the ruthenium cobalt nickel silicide RuCoNi2Si8 (space group R-3m) (P = 9 GPa) was studied in r2SCAN+rVV10+SOC, where its calculated VBM–CBM gap equals 0.00 eV. the magnesium cobalt gallium carbide MgCo6GaC2 (space group Fm-3m) ([111] axis strained uniaxially by -1.5%) was studied in BEEF-vdW, where its calculated VBM–CBM gap equals 0.00 eV.